Computed values

## amorphous InGaZnO4 (cooled at 270 K/ps), O atom (bonded to 2 In and 1 Zn; 2.46 Å from the defect) at an O vacancy holding one H (charge -1; as H on metal; the missing O was bonded to 2 In and 2 Ga; nearest metals Ga at 2.1 Å, In at 2.4 Å, Ga at 2.4 Å, In at 2.8 Å and In at 3.2 Å)
HSE06 on r2SCAN geometries results
remark: such values missed their lab check; a learned potential made the glass; it may ionize in a larger cell; metals trap two of the electrons, and in HSE06 such forms are almost never as stable as charge +1; includes a lasting rearrangement of the glass
NQCC C_Q for ¹⁷O: 4.83 MHz